Formula, Symmetry, Method, Result
TiNbPdZn, P4mm, DFT (PBEsol), electronic DOS in a window of about ±0.2 eV centered on the Fermi energy 0.853 states/eV per atom; ⟨vF⟩ 2.493 10⁵ m/s; polycrystalline shear modulus in the Voigt-Reuss-Hill approximation 44.86 GPa; Hill Young's modulus EH 123.1 GPa; c11 241.0 GPa; c12 107.6 GPa
Ti2V3C4, #12, DFT (r2SCAN), unit-cell edge length a 9.793 angstrom; unit cell dimension b 2.960 angstrom; unit-cell parameter c 7.271 angstrom